Calculated properties

optB88-vdW predicts that LaYGa2O6 (space group #123) (at 4 GPa) has a computed energy band gap of 3.03 eV. r2SCAN predicts that sylvite (muriate of potash) has a computed energy band gap of 5.85 eV. Measurements on it find a band gap of 8.4 eV (rocksalt).